We ran r²SCAN on a V_Ta⁰ center in Ag₃TaSe₄ (P4̄3m) (Ta-rich growth conditions) and found that its energy of formation is 5.5 eV.
We ran GGA-PBEsol on a V_Ga⁰ center in CaPt₄Ga₂ (P4₂/mnm) (Ga-rich growth conditions) and found that its energy of formation is 2.4 eV.
We ran r2SCAN+rVV10 on a V_In⁰ center in CdIn₂Se₄ (I4̄2m) (In-rich growth conditions) and found that its energy of formation is 4.3 eV.
We ran r²SCAN on a V_Pb⁰ center in Pb₁₅TiO₁₇ (Pmm2) (Pb-rich growth conditions) and found that its energy of formation is 4.1 eV.
When a neutral Ga vacancy in Sr2Rh3Ga9 (C2/c) (Ga-rich) is calculated with r²SCAN, the energy of formation is 1.3 eV.
We ran r2SCAN+rVV10 on a V_Ag⁰ center in Ag₂PbSeS₂ (Cmc2₁) (Ag-rich growth conditions) and found that its energy of formation is 0.6 eV.
When a V_Cu⁰ center in CuIn₂PS₂ (I4̄m2) (Cu-rich growth conditions) is calculated with r2SCAN+rVV10, the energy of formation is 0.6 eV.
When a V_Bi⁰ center in Ra₂BiFeS₅ (Pnma) (Bi-rich growth conditions) is calculated with r2SCAN+rVV10, the energy of formation is 2.9 eV.
We ran r²SCAN on a V_Zn⁰ center in LaPd₂Zn₉ (I4₁/amd) (Zn-rich growth conditions) and found that its energy of formation is 1.2 eV.
When a V_S⁰ center in PbZrS₃ (Pnma) (S-rich growth conditions) is calculated with r²SCAN, the energy of formation is 2.7 eV.
We ran r2SCAN+rVV10 on a V_In⁰ center in Bi₃InS₆ (P2₁/m) (In-rich growth conditions) and found that its energy of formation is 3.5 eV.
We ran r²SCAN on a V_Ti⁰ center in DyTiSi (P4/nmm) (Ti-rich growth conditions) and found that its energy of formation is 2.7 eV.
We ran r²SCAN on a V_Ga⁰ center in BaAuGa (P6₃/mmc) (Ga-rich growth conditions) and found that its energy of formation is 0.7 eV.
When a neutral Mn vacancy in Mn4Ta2O9 (P-3c1) (Mn-rich) is calculated with r2SCAN+U, the energy of formation is 3.3 eV.
We ran r²SCAN on a V_O⁰ center in ZnInGaO₄ (C2/m) (O-rich growth conditions) and found that its energy of formation is 4.3 eV.
When a V_O⁰ center in Zr₃SnO₈ (P1) (O-rich growth conditions) is calculated with r²SCAN, the energy of formation is 4.3 eV.